formula  case  theory  remark  result
clean Si(100)-p(2×2) with buckled dimers  Cl atom (bonded to Si of the surface; one of 2 alike) of reacted SOCl2 (split into OS (on Si) and 2 × Cl (on Si)), coverage 0.85 per nm²  HSE06 ΔSCF on r2SCAN+rVV10 geometries  its lab check passed, but had no case like this; other products may be lower  Cl 2p3/2 BE (vs. E_vac of the adsorbate-free surface, one-point calibration to experiment) 203.87 eV
pristine α-Al₂O₃(0001)  Cl atom (in Cl3Sn; bonded to Sn, and to Al of the surface; one of 3 alike) of reacted SnCl4 (split into Cl3Sn (on Al and O) and Cl (on Al)), coverage 0.73 per nm²  HSE06 ΔSCF on r2SCAN+rVV10 geometries  its lab check passed, but had no case like this; other products may be lower; less sure, as electrons probably drifted into a level that the hole pulls down  Cl 2p3/2 BE (vs. E_vac of the adsorbate-free surface, one-point calibration to experiment) 205.80 eV
NH₂- and NH-covered beta-phase Si₃N₄(0001) (6.0 and 6.0 per nm², respectively)  Cl atom (bonded to Ta; accepting an H bond from N; one of 4 alike) of intact adsorbed TaCl5, coverage 0.67 per nm²  HSE06 ΔSCF on r2SCAN+rVV10 geometries  its lab check passed, but had no case like this; a bond of the surface opens  Cl 2p3/2 BE (vs. E_vac of the adsorbate-free surface, one-point calibration to experiment) 202.01 eV
half-monolayer (2×1) phase of O in triply coordinated sites on Mo(110)  Cl atom (in Cl3Ti; bonded to Ti, and to 2 Mo of the surface) of the adsorbed product of the step TiCl4 → TiCl3* + Cl*, coverage 0.89 per nm²  RPBE ΔSCF on r2SCAN+rVV10 geometries  its lab check passed, but had no case like this; the product may have lower forms  BE(Cl 2p3/2) relative to the Fermi edge with single-line experimental calibration 198.71 eV
bare Ir(111) slab  Cl atom (in Cl2Ga; bonded to Ga, and to Ir of the surface) of reacted GaCl3 (split into Cl2Ga (on Ir) and Cl (on Ir)), coverage 0.98 per nm²  RPBE ΔSCF on r2SCAN+rVV10 geometries  its lab check passed, but had no case like this; other products may be lower  BE(Cl 2p3/2) relative to the Fermi edge with single-line experimental calibration 198.04 eV
amorphous SiO2 with 4.1 OH per nm²  Cl atom (bonded to Al; accepting an H bond from O; one of 2 alike) of intact adsorbed AlMeCl2, coverage 0.69 per nm²  PBEsol ΔSCF on r2SCAN+rVV10 geometries  its lab check passed, but had no case like this; one small patch, and a learned potential made the glass; the surface is metastable, as it has a lower form  Cl 2p3/2 BE (vs. E_vac of the adsorbate-free surface, one-point calibration to experiment) 204.86 eV
bare GaN(10-10)  Cl atom (in Cl2MoO2; bonded to Mo, and to Ga of the surface) of reacted MoO2Cl2 (split into ClMoO2 (on Ga and N) and Cl (on Ga)), coverage 1.01 per nm²  HSE06 ΔSCF on r2SCAN+rVV10 geometries  its lab check passed, but had no case like this; other products may be lower  Cl 2p3/2 BE (vs. E_vac of the adsorbate-free surface, one-point calibration to experiment) 203.90 eV
hydroxylated monoclinic HfO2(-111), with 2.3 terminal OH and 2.3 bridging OH per nm²  Cl atom (in Cl3Ti; bonded to Ti, and to Hf of the surface; one of 2 alike) of the adsorbed product of the step O-H* + TiCl4 → O-TiCl3* + HCl, coverage 0.76 per nm²  HSE06 ΔSCF on r2SCAN+rVV10 geometries  its lab check passed, but had no case like this; the product may have lower forms  Cl 2p3/2 BE (vs. E_vac of the adsorbate-free surface, one-point calibration to experiment) 203.98 eV